DFT results

Task: estimate the DFT-PBE result for Te-I.
Answer: isotropic shear modulus μ (Hill approximation) 15.36 GPa, Hill-averaged Young's modulus 37.25 GPa, stiffness matrix element C11 30.19 GPa, stiffness matrix element C12 7.03 GPa and stiffness matrix element C13 20.68 GPa
When it is measured, the shear modulus is 16 GPa (trigonal), the Young's modulus is 41 GPa, the C11 is 33 GPa (single crystal), the C12 is 8.6 GPa (trigonal, adiabatic) and the C13 is 24.9 GPa (trigonal, single crystal, 298 K).

Task: estimate the DFT-r2SCAN result for In2BP2As (P3m1).
Answer: bulk modulus B 73 GPa

Task: estimate the DFT-HSE06 result for InGa5Sc2N8 (P-42m) (same cell size and shape as InGa5Al2N8).
Answer: theoretical bandgap energy 3.7 eV

Q: What does MACE-MPA-0 (machine-learned potential) give for GaInAsSb (Pmm2)?
A: The formation energy from the elements is -0.2 eV atom⁻¹.

Task: estimate the DFT (LDA) result for BN (P-6m2) (under biaxial strain of +4.5% in the (0001) plane) (remark: doubtful).
Answer: orientationally averaged effective hole mass (harmonic average) 0.943 m0

Q: What does GW (G₀W₀@LDA) give for LiICl2 (R-3m)?
A: The theoretical direct band gap is 4.131 eV.

Q: What does DFT-PBEsol give for zinc-blende SiGe (under biaxial strain of -1.6% in the (001) plane)?
A: The cell volume per atom is 21 Å^3/atom.

Q: What does DFT-PBE give for Ce2Cl3Br3 (Pm) (-2.4% strain applied along the [010] axis)?
A: The distance from chlorine to the furthest atom in its first coordination sphere is 3.632 Å and the average transverse strain is 1.511 %.

Task: estimate the GW (G₀W₀@PBE) result for PtS (P42/mmc) (sheared by +3.6% between the [110] and [001] axes).
Answer: theoretical bandgap energy 1.2 eV
Experimentally, unstrained PtS (tetragonal, B17, P42/mmc) has an optical gap of 0.8 eV (polycrystal).

Task: estimate the SevenNet-l3i5 (machine-learned potential) result for YInTeSe (R3m).
Answer: lowest Γ-point phonon frequency excluding acoustic modes (imaginary reported as negative) 39.69 cm^-1

Task: estimate the WC result for BaMoO2S (P4/mmm) (on the lattice of SrMoO2S).
Answer: near-Fermi-level density of states (DOS, window half-width ≈ 0.2 eV) 0.480 states/eV per atom

Task: estimate the PBE0@PBE result for RbCaF3 (Pm-3m).
Answer: theoretical direct band gap 9.642 eV
Experimentally, RbCaF3 (Pm-3m) has a band gap of 10.8 eV (perovskite, impurity luminescence excitation spectrum).

Q: What does DFT (LDA) give for CuPt-ordered GaAlAs2?
A: The electron effective mass m* is 0.06 m0.

Q: What does PBE+D3(BJ) give for a 2D sheet of Al6Te3Se2S (remark: doubtful)?
A: The E_vac − E_VBM is 4.6 eV.

Q: What does r²SCAN+rVV10 give for GeSb2S4 (I-4m2) (remark: doubtful: it includes the strain energy of another functional's geometry)?
A: The ΔE (vs. R3m phase) is 43.99 meV atom⁻¹.

Q: What does PBE+D3(BJ) give for PbSiSb2 (R3m)?
A: The near-Fermi-level density of states (DOS, window half-width ≈ 0.2 eV) is 0.308 states/eV per atom and the ⟨vF⟩ is 5.367 10⁵ m/s.

Q: What does DFT-PBEsol give for Ir2Co3Ni (C2/m) (+2.4% uniaxial strain along [001])?
A: The a is 10.85 Å, the unit-cell parameter b is 2.592 Å, the c is 5.225 Å, the crystal density is 14.38 g cm⁻³, the average nearest-neighbor distance is 2.514 Å and the distance from iridium to the closest atom in its first coordination shell is 2.524 Å.

Task: estimate the SevenNet-0 (machine-learned potential) result for Sn3SiO8 (Cmmm) (+2% uniaxial strain along [001]).
Answer: strain energy Es 4.110 meV atom⁻¹ and stress along the uniaxial loading direction (positive for tension) 5.739 GPa

Task: estimate the DFT-PBE result for HfMn2P (I41/amd).
Answer: magnetic moment 0.0 μB per atom

Task: estimate the DFT-r2SCAN result for TaW (Cmmm) (-3% strain applied along the [010] axis) (remark: without LO-TO splitting).
Answer: highest-frequency Γ mode without LO–TO splitting 195 cm^-1

Q: What does DFT-r2SCAN give for Hg5S4Se (Imm2) (same cell size and shape as Cd5S4Se)?
A: The average nearest-neighbor distance is 2.552 Å and the average nearest-neighbor distance at the 4-coordinate Hg site is 2.571 Å.

Task: estimate the MACE-MPA-0 (machine-learned potential) result for LaNiZn2 (Cmmm) (+3.6% strain applied along the [010] axis).
Answer: strain energy Es 4.111 meV atom⁻¹ and stress along the uniaxial loading direction (positive for tension) 1.783 GPa

Q: What does DFT-PBE give for LuTiCo11 (Imm2)?
A: The magnetic moment is 1.1 μB per atom.

Task: estimate the MS2 result for Ag2AlGaSe4 (I-4).
Answer: orientationally averaged effective hole mass (harmonic average) 0.368 m0